First-principles data

When cleavage through a sheet of Sc on Ga sites in the (10-10) plane of GaN [P63mc] (wurtzite structure, 1.51 Sc per nm² or 1 per 4 primitive cells of the plane, neutral cell, cut between atomic planes 1.84 Å apart, with Ga and N outermost on both sides) is calculated with r2SCAN, the unrelaxed cleavage energy at full separation is 4.654 J m⁻².

When the reaction O-W(NtBu)2(NMe2)* + H2O2 → O-W(NtBu)2(OOH)* + HNMe2 (co-reactant's ligand exchange; following O-H* + W(NtBu)2(NMe2)2 → O-W(NtBu)2(NMe2)* + HNMe2; the grafted W is bonded to one O of the surface) on low-cristobalite SiO2(101) carrying 4.9 single (Q³) SiOH groups per 100 Å² (in-plane supercell area of 1.63 nm²) is calculated with transition-state theory on r2SCAN+rVV10 (remark: this method missed its lab check on barriers; the products lie above the transition state), the log10 of the reaction rate per free site (s⁻¹) from the gas phase at 1 Torr and 100 °C is 4.8, the log10 of the reaction rate per free site (s⁻¹) from the gas phase at 1 Torr and 200 °C is 3.7, the log10 of the reaction rate per free site (s⁻¹) from the gas phase at 1 Torr and 300 °C is 3.1, the log10 of the reaction rate per free site (s⁻¹) from the gas phase at 1 Torr and 400 °C is 2.6, the base-10 logarithm of the forward reaction rate constant (s⁻¹) from the adsorbed complex at 100 °C is 6.7 and the base-10 logarithm of the forward reaction rate constant (s⁻¹) from the adsorbed complex at 200 °C is 7.7.